Formula  Symmetry  Case  Method  Remark  Result  experiment
orthorhombic Li2NbO6V  Amm2  -  PBE  doubtful  effective mass of electrons 5.55 m_e  -
tetragonal Co2FeNi  P4mm  -  r²SCAN  -  density of states N(E) averaged over approximately EF ± 0.2 eV 0.706 states/eV per atom; mean Fermi speed 3.805 10⁵ m/s; near-EF spin polarization -61.36 %; maximum local spin moment 2.897 μB  -
tetragonal Ge2Si  I-4m2  -  rVV10  -  mean atomic volume 23.3 Å³/atom  -
4H-CSi  P6_3mc  -  LDA  -  calculated smallest direct gap 3.315 eV  CSi (3C, F-43m): smallest direct gap = 5.8 eV (X5v-X1c critical point transition, assigned with band calculation, reflectivity)
monoclinic CuFeO8W2  C2/c  -  PBE+U  -  maximum local spin moment 3.800 μB  -
trigonal Ba2Hf3O9Sr  P-3m1  -  SevenNet-l3i5 (machine-learned potential)  -  shear modulus (VRH average) 97.06 GPa; Hill-averaged Young's modulus 242.2 GPa; ν (Hill average) 0.247; aggregate compressional wave velocity VP 6.058 km/s; shear sound speed (polycrystalline) 3.509 km/s; θD from elastic constants 474.1 K  -
hexagonal Al2SSe  P-6m2  ordering with P-6m2 symmetry, 0% of pairs unlike  PBE+D3  doubtful: it includes the strain energy of another functional's geometry  E_form -0.82 eV atom⁻¹  -
YSc2AlN4  I4/mmm  at 6 GPa  r²SCAN+D3(BJ)-ATM  -  mean atomic volume 11.2 Å³/atom  -
orthorhombic SiSn  Pmma  -  GFN1-xTB (tight binding)  -  θD from elastic constants 242.4 K  -
monoclinic Ge2IrMo  P2_1  -  r²SCAN  -  density of states N(E) averaged over approximately EF ± 0.2 eV 0.602 states/eV per atom  -
cubic AuCuNiSn  F-43m  -  PBEsol  -  density of states N(E) averaged over approximately EF ± 0.2 eV 0.464 states/eV per atom; mean Fermi speed 7.110 10⁵ m/s  -
orthorhombic Al3As4B  Amm2  ordered, space group Imm2  GFN1-xTB (tight binding)  -  mean atomic volume 19.5 Å³/atom  -